r²SCAN predicts that an F-decorated O vacancy near the Al2O3 interface on the Ga-terminated GaAs(001) surface (0.1 Å into the amorphous Al2O3 from interface 1, the upper cation-terminated (001) face of GaAs against Al2O3) (remark: one site in one model; includes a wider rearrangement of the stack; a lower structure may be missing; not checked against measurements) has a passivation energy referenced to molecular F2 (negative = exothermic, EF at mid-gap of GaAs) of -3.81 eV and a passivation energy ΔE_pass with HF as precursor and 1/2 H2 as by-product (negative = exothermic), EF at midgap of GaAs of -0.99 eV.
HSE predicts that a Ge dangling bond with O_3 back-bonding and an added F, near the GeO2-on-Ge(110) interface (in the amorphous GeO2, 2.0 Å away from interface 2) (remark: one site in one model; the site was built around H, so may be tight; a lower structure may be missing; not checked against measurements) has an energy change on passivation, with atoms exchanged with F2 molecules and the Fermi level at the centre of the germanium band gap (negative if energy is released) of -4.23 eV and a HF passivation energy E_pass with 1/2 H2 evolved (EF = Ev + Eg/2 of Ge, exothermic if negative) of -1.33 eV.
HISS predicts that a V_O–F complex near the a-SiO2/β-Ga2O3(-201) interface (1.0 Å on the β-Ga2O3 side of interface 1) (remark: one site in one model; not checked against measurements) has a passivation reaction energy (negative if exothermic) exchanging atoms with F2 molecules (Fermi level at mid-gap of β-Ga2O3) of -5.20 eV and a passivation reaction energy (negative if exothermic) from HF, releasing 1/2 H2 (Fermi level at mid-gap of β-Ga2O3) of -2.16 eV.
HISS predicts that an F-decorated As vacancy near the Al2O3 interface on the In-terminated InAs(001) surface (d = 2.0 Å into InAs, measured from interface 1 (Al2O3 on the upper, cation-terminated (001) face of InAs)) (remark: one site in one model; includes a wider rearrangement of the stack; the defect moves or rebonds away from this site; its depth differs with its charge; not checked against measurements) has a passivation energy referenced to molecular F2 (negative = exothermic, EF at mid-gap of InAs) of -3.38 eV and a passivation energy ΔE_pass with HF as precursor and 1/2 H2 as by-product (negative = exothermic), EF at midgap of InAs of -0.34 eV.
HISS gives an O vacancy with added F near the interface of nitrided SiO2 on the polar faces of 4H-SiC (interface 1, 4H-SiC(0001) (Si face) against nitrided a-SiO2, site 0.9 Å into the SiO2) (remark: one site in one model; not checked against measurements) a defect passivation energy (products minus reactants) for a molecular F2 reservoir, with EF midway between the VBM and CBM of 4H-SiC of -4.78 eV and a reaction energy for defect + HF → passivated defect + 1/2 H2 (negative if exothermic), Fermi level at midgap of 4H-SiC of -1.74 eV.